With RPBE//r²SCAN+rVV10, we obtain for the reaction SiH4(g) + Cl* → H* + SiH3Cl(g) (exchange with a surface group; the two bonds swap partners) at a surface Si atom on Cl-terminated Si(110) (1.25 nm² supercell) (remark: not checked against measurements; includes the strain of a crowded layer) a barrier height referenced to the adsorbed state of 2.83 eV, a transition state energy with respect to the isolated reactants of 2.92 eV, a ΔE‡_rev (adsorbed products) of 3.63 eV and an overall energy barrier including desorption (largest rise from any state to a later one) of 2.92 eV.
With RPBE//r²SCAN+rVV10, we obtain for the etch step (*O)3Si(NH2) + HF(g) + NH3(g) → (*O)2SiF(NH2) + *OH + NH3(g) (HF breaking the Si-O back bond, with NH3 as the proton's relay) on α-cristobalite SiO2(101) with 4.9 NH2 per nm² (cell area 1.63 nm²) (remark: r2SCAN+rVV10 missed its lab check on barriers; the surface is metastable, as it has a lower form) an E_act (adsorbed reactants → TS) of 1.36 eV, a barrier height relative to the separated reactants of 0.80 eV and a reverse barrier from an intermediate of -0.01 eV.
With r²SCAN+rVV10, we obtain for the reaction [C2H5O]* + MoCl5 → Cl* + [C2H5O]MoCl4 at a full inhibitor layer of ethanol (bound by EtOH → C2H5O* + ½ H2; 6.7 per nm²) on clean TiN(100) (surface cell area 1.78 nm²) (remark: not checked against measurements; from a constrained structure, not a true saddle; the adsorbed precursor is ionized, so this holds only at about one per cell) a surface reaction barrier starting from the adsorbed state of 1.65 eV.
With ωB97M-V//r²SCAN+rVV10 with a CCSD(T) cluster correction, we obtain for the reaction H* + H* → H2(g) (recombinative desorption; both atoms leave one Si atom) with both atoms from the first of two neighbouring top atoms that aren't dimerised (SiH-H and SiH-H) on H-covered Ge(001)-2×1, with its top layer of Si (2.56 nm² supercell) (remark: r2SCAN+rVV10 missed its lab check on barriers; the saddle covers only part of the step) an activation energy Ea of 2.17 eV and a ΔE‡_rev (adsorbed products) of 0.31 eV.
With ωB97M-V//r²SCAN+rVV10, we obtain for the reaction O-H* + AlMe2(OiPr) → O-AlMe(OiPr)* + CH4 (first ligand exchange) on hydroxylated α-Al2O3(0001), with 15.3 bridging OH per nm² (1.37 nm² cell) (remark: r2SCAN+rVV10 missed its lab check on barriers) a barrier height referenced to the adsorbed state of 0.92 eV, a transition state energy with respect to the isolated reactants of -1.32 eV and a ΔE‡_rev (adsorbed products) of 1.44 eV.
With HSE06-D3(BJ)//r²SCAN+rVV10, we obtain for the reaction Mo(cht)(CO)2* + H2 → Mo(cht)(CO)2(H2) (which leaves the surface) on a-Si₃N₄ with 4.3 NH₂ and 4.3 NH groups per nm² after chemisorption of Mo(cht)(CO)₃ as Mo(cht)(CO)₂* with loss of CO (surface cell area 1.16 nm²) (remark: not checked against measurements; a lower path may exist; its edge-sharing tetrahedra may be unusually reactive; one patch of a glass that a learned potential made; the slab has a lower form) a surface reaction barrier starting from the adsorbed state of 1.05 eV and a TS energy relative to separated reactants of 0.96 eV.
With r²SCAN+rVV10, we obtain for the reaction iPrOH → OiPr* + H* (by O-H scission; iPrOH = isopropanol) on clean (111) facet of Cu (surface cell area 0.88 nm²) (remark: this method missed its lab check on barriers) a surface reaction barrier starting from the adsorbed state of 1.05 eV and a TS energy relative to separated reactants of 0.34 eV.
Calculations on the reaction C6H6 → C6H5* + H* (by C-H scission) on clean (0001) facet of Ru (surface cell area 1.01 nm²) with optB88-vdW//r²SCAN+rVV10 (remark: r2SCAN+rVV10 missed its lab check on barriers) yield a surface reaction barrier starting from the adsorbed state of 0.91 eV and a TS energy relative to separated reactants of -1.22 eV.
With HSE06-D3(BJ)//r²SCAN+rVV10, we obtain for the etch step (*Ge)(*GeH)2GeH + HF(g) + H2O(g) → (*Ge)(*GeH)GeHF + *GeH2 + H2O(g) (HF breaking the Ge-Ge chain bond, with H2O as the proton's relay) on (110)-oriented germanium in which every top surface atom carries one H atom (cell area 1.36 nm²) (remark: r2SCAN+rVV10 missed its lab check on barriers; a lower path may exist) an E_act (adsorbed reactants → TS) of 2.25 eV, a barrier height relative to the separated reactants of 1.59 eV and a ΔE‡_rev (adsorbed products → TS) of 1.16 eV.
With RPBE//r²SCAN+rVV10, we obtain for the etch step (*C)3Si(OH) + HF(g) + H2O(g) → (*C)2SiF(OH) + *CH + H2O(g) (HF breaking the Si-C back bond, with H2O as the proton's relay) on 4H-SiC(0001), with one OH on each top Si atom (0.98 nm² cell) (remark: r2SCAN+rVV10 missed its lab check on barriers; on the hexagonally stacked one of this polytype's two terraces) an E_act (adsorbed reactants → TS) of 4.16 eV, a barrier height relative to the separated reactants of 3.85 eV and a ΔE‡_rev (adsorbed products → TS) of 1.47 eV.
With rev-vdW-DF2//r²SCAN+rVV10, we obtain for the reaction N (adatom) + Si (top layer) → N (top layer) + Si (adatom) (an adatom's exchange into the top layer) on clean Si(001)-(2×1) surface (2.36 nm² supercell) (remark: not checked against measurements; a bare dimer is flat rather than buckled in some state; its electronic state is in doubt) an activation energy Ea of 0.88 eV and a backward reaction barrier of 0.34 eV.
With rev-vdW-DF2//r²SCAN+rVV10, we obtain for the reaction Mo(C6H6)2 → Mo(C6H6)* + C6H6 on AlN(0001), with NH2 on three in four of the top Al atoms and NH3 on the rest (1.00 nm² cell) (remark: r2SCAN+rVV10 missed its lab check on barriers; a lower path may exist; from a constrained structure, not a true saddle; the polar slab has an unscreened field) a surface reaction barrier starting from the adsorbed state of 2.06 eV.
With rev-vdW-DF2//r²SCAN+rVV10, we obtain for the reaction O-H* + (O)2Hf(NEtMe)2* → (O)3Hf(NEtMe)* + HNEtMe (later ligand exchange; following O-H* + Hf(NEtMe)4 → O-Hf(NEtMe)3* + HNEtMe and then O-H* + O-Hf(NEtMe)3* → (O)2Hf(NEtMe)2* + HNEtMe; the grafted Hf is bonded to three O of the surface) on hydroxylated HfO₂ (monoclinic) (1̄11), 2.3 terminal + 2.3 bridging OH/nm^2 (1.31 nm² supercell) (remark: r2SCAN+rVV10 missed its lab check on barriers; a lower path may exist) an activation energy Ea of 1.09 eV, a ΔE‡_rev (adsorbed products) of 0.46 eV and an overall energy barrier including desorption (largest rise from any state to a later one) of 2.25 eV.